Task: estimate the HISS result for an oxygen–oxygen defect pair (Oᵢ–Oᵢ) in β-Si₃N₄ (total magnetic moment 1 μB for q = -1 and 0 μB for q = -2) (remark: such values missed their lab check).
Answer: PL FWHM (0 K, electron capture, initial charge -1) 0.61 eV and luminescence band width at 0 K for capture of a hole by the defect with charge -2 0.63 eV

Q: What does HSE give for tantalum substituting for germanium in rutile GeO₂ (total magnetic moment 0 μB for q = +1 and 1 μB for q = 0) (remark: such values missed their lab check)?
A: The luminescence band width at 0 K for capture of a hole by the defect with charge 0 is 0.56 eV.

Task: estimate the r²SCAN result for copper substituting for boron in zinc-blende BN (spin state with total moment 2 μB for defect charge 0 and 1 μB for defect charge -1, metastable form of the defect at charge 0) (remark: such values missed their lab check).
Answer: PL FWHM (0 K, electron capture, initial charge 0) 0.46 eV

Q: What does DD-r2SCAN give for a vacancy–carbon defect pair (V_O–C_O) in α-Al₂O₃ (R3̄c, No. 167) (spin state with total moment 1 μB for defect charge +1 and 0 μB for defect charge 0, metastable form of the defect at charge +1) (remark: such values missed their lab check)?
A: The PL FWHM (0 K, electron capture, initial charge +1) is 0.72 eV and the luminescence band width at 0 K for capture of a hole by the defect with charge 0 is 0.74 eV.

Q: What does DD-r2SCAN give for a vacancy–barium defect pair (V_O–Ba_Hf) in monoclinic HfO₂ (O site type: 3 × Hf at mean 2.08 Å, spin polarization 1 μB at q = -1 and 0 μB at q = -2) (remark: the host also self-traps holes; such values missed their lab check)?
A: The luminescence band width at 0 K for capture of a hole by the defect with charge -2 is 0.48 eV.

Task: estimate the HISS result for a carbon–bismuth defect pair (Cᵢ–Bi_Si) in c-Si (spin state with total moment 0 μB for defect charge +1 and 1 μB for defect charge 0, metastable form of the defect at charge 0) (remark: such values missed their lab check).
Answer: PL FWHM (0 K, electron capture, initial charge +1) 0.07 eV and luminescence band width at 0 K for capture of a hole by the defect with charge 0 0.14 eV

Task: estimate the HISS result for an oxygen monovacancy in C-type Sc₂O₃ (total magnetic moment 0 μB for q = 0 and 1 μB for q = -1) (remark: such values missed their lab check).
Answer: luminescence band width at 0 K for capture of a hole by the defect with charge -1 0.55 eV

Q: What does HSE give for a vacancy–fluorine defect pair (V_Zn–F_O) in wurtzite ZnO (P6₃mc, No. 186) (total magnetic moment 1 μB for q = 0 and 0 μB for q = -1) (remark: such values missed their lab check)?
A: The PL FWHM (0 K, electron capture, initial charge 0) is 0.45 eV.

Task: estimate the HISS result for P on Si's site next to a vacancy of Si in zinc-blende SiGe (F-43m) (an ordered alloy, net spin 1 μB at charge 0 and 2 μB at charge -1) (remark: the spin is unsure; the same atoms are lower as another defect; such values missed their lab check).
Answer: PL FWHM (0 K, electron capture, initial charge 0) 0.10 eV and luminescence band width at 0 K for capture of a hole by the defect with charge -1 0.10 eV

Q: What does HSE give for Cr on Al's site in rhombohedral LaAlO3 (R-3c) (net spin 1 μB at charge +2 and 2 μB at charge +1) (remark: such values missed their lab check)?
A: The PL FWHM (0 K, electron capture, initial charge +2) is 0.52 eV.

Q: What does HISS give for titanium substituting for zirconium in monoclinic ZrO₂ (P2₁/c, No. 14) (total magnetic moment 0 μB for q = 0 and 1 μB for q = -1) (remark: the host also self-traps holes; such values missed their lab check)?
A: The luminescence band width at 0 K for capture of a hole by the defect with charge -1 is 0.60 eV.

Task: estimate the DD-r2SCAN result for a vacancy–boron defect pair (V_Ge–B_Ge) in diamond-cubic Ge (Fd3̄m, No. 227) (total magnetic moment 1 μB for q = -2 and 0 μB for q = -3) (remark: the pair isn't bound at some charges; less sure for a partly filled level; depends on the cell's size; such values missed their lab check).
Answer: luminescence band width at 0 K for capture of a hole by the defect with charge -3 0.06 eV

Task: estimate the DD-r2SCAN result for a vacancy–scandium defect pair (V_O–Sc_Hf) in ordered Hf₀.₅Zr₀.₅O₂ (Pc, No. 7) (O site, 2 Hf + 2 Zr neighbours at a mean 2.19 Å, net moment 0 μB at charge -1 and 1 μB at charge -2) (remark: the pair isn't bound at some charges; the host also self-traps holes; such values missed their lab check).
Answer: luminescence band width at 0 K for capture of a hole by the defect with charge -2 0.50 eV

Q: What does r²SCAN give for an aluminum–aluminum defect pair (Al_Si–Al_Si) in 4H-SiC (h-site Si next to h-site Si, N↑ − N↓ equivalent to 1 μB with defect charge -1 and 0 μB with defect charge -2) (remark: the pair isn't bound at some charges; such values missed their lab check)?
A: The PL FWHM (0 K, electron capture, initial charge -1) is 0.35 eV and the luminescence band width at 0 K for capture of a hole by the defect with charge -2 is 0.27 eV.

Task: estimate the HSE result for substitutional gold in C (Fd3̄m, No. 227) (total magnetic moment 1 μB for q = +2 and 2 μB for q = +1) (remark: the spin is unsure; such values missed their lab check).
Answer: PL FWHM (0 K, electron capture, initial charge +2) 0.16 eV and luminescence band width at 0 K for capture of a hole by the defect with charge +1 0.18 eV

Q: What does HISS give for a zirconium–gallium defect pair (Zr_Si–Ga_Si) in quartz (SiO₂) (P3₂21, No. 154) (total magnetic moment 1 μB for q = 0 and 0 μB for q = -1) (remark: the pair isn't bound at some charges; such values missed their lab check)?
A: The PL FWHM (0 K, electron capture, initial charge 0) is 0.65 eV and the luminescence band width at 0 K for capture of a hole by the defect with charge -1 is 0.59 eV.

Task: estimate the HSE result for N on O's site in bixbyite In2O3 (Ia-3) (net spin 1 μB at charge 0 and 0 μB at charge -1) (remark: the host also self-traps holes; such values missed their lab check).
Answer: luminescence band width at 0 K for capture of a hole by the defect with charge -1 0.43 eV

Task: estimate the r²SCAN result for a vacancy–vacancy defect pair (V_N–V_Al) in w-AlN (spin state with total moment 1 μB for defect charge +3 and 0 μB for defect charge +2, metastable form of the defect at charge +2) (remark: the spin is unsure; may be a broken-symmetry spin state; one charge would lose its carrier to a band; such values missed their lab check).
Answer: PL FWHM (0 K, electron capture, initial charge +3) 0.46 eV

Q: What does r²SCAN give for Ge on Zn's site in ZnTe (F-43m) (net spin 0 μB at charge +2 and 1 μB at charge +1) (remark: such values missed their lab check)?
A: The PL FWHM (0 K, electron capture, initial charge +2) is 0.17 eV.

Q: What does r²SCAN give for rhodium substituting for tin in tetragonal rutile SnO₂ (total magnetic moment 2 μB for q = +1 and 1 μB for q = 0) (remark: such values missed their lab check)?
A: The PL FWHM (0 K, electron capture, initial charge +1) is 0.44 eV.

Task: estimate the DD-r2SCAN result for a nitrogen–magnesium defect pair (N_O–Mg_Zn) in InGaZnO₄ (P2/m, No. 10) (cations ordered, O site, first shell of 2 Ga + 2 Zn with mean distance 1.99 Å, m_tot = 1 μB at q = +2 and 0 μB at q = +1, metastable (not lowest-energy) state at q = +1) (remark: one charge is never the lowest (negative U); the pair isn't bound at some charges; such values missed their lab check).
Answer: luminescence band width at 0 K for capture of a hole by the defect with charge +1 0.54 eV

Q: What does HSE give for Ta on Cd's site in zinc-blende CdTe (F-43m) (net spin 1 μB at charge +2 and 2 μB at charge +1) (remark: such values missed their lab check)?
A: The PL FWHM (0 K, electron capture, initial charge +2) is 0.15 eV and the luminescence band width at 0 K for capture of a hole by the defect with charge +1 is 0.14 eV.

Task: estimate the DD-r2SCAN result for iron substituting for yttrium in C-type Y₂O₃ (Y site type: 6 × O at mean 2.28 Å, spin polarization 4 μB at q = +1 and 5 μB at q = 0) (remark: such values missed their lab check).
Answer: PL FWHM (0 K, electron capture, initial charge +1) 0.64 eV

Q: What does r²SCAN give for Ge on Al's site in zinc-blende AlAs (F-43m) (net spin 0 μB at charge +1 and 1 μB at charge 0) (remark: such values missed their lab check)?
A: The luminescence band width at 0 K for capture of a hole by the defect with charge 0 is 0.18 eV.